Rb2NaCmF6 (#87) by HSE06 → calculated energy gap 6.09 eV
Zr6Os7Al16 (#225) by r2SCAN → calculated energy gap 0.00 eV
RaV2(P2O7)2 (P-1) by HSE06 → calculated energy gap 3.22 eV
PuWB3 (#11) by r2SCAN → calculated energy gap 0.00 eV